| formula | method | shortest bond from adsorbate Al to surface Ru [Å] | shortest bond from adsorbate Al to surface Al [Å] | shortest bond from adsorbate H to surface Ru [Å] | Al-H bond length within the adsorbate [Å] |
|---|---|---|---|---|---|
| Al/Ru-terminated RuAl(110) with adsorbed AlH | rev-vdW-DF2 | 2.38 | 2.85 | 1.70 | 1.92 |